[rev-vdW-DF2] CoH(PF₂)(PF₃)₂ adsorbed on CoAl(110) exposing both Al and Co atoms (remark: the program warned about an electronic state; some starts fell apart, so it may be short-lived): shortest Co–Al bond length between adsorbate and surface = 2.38 angstrom, shortest adsorbate-surface Co-Co bond length = 2.69 angstrom, shortest P–Co bond length between adsorbate and surface = 2.15 angstrom, shortest P–Al bond length between adsorbate and surface = 2.63 angstrom, shortest H–Co bond length between adsorbate and surface = 1.70 angstrom, shortest H–Al bond length between adsorbate and surface = 2.00 angstrom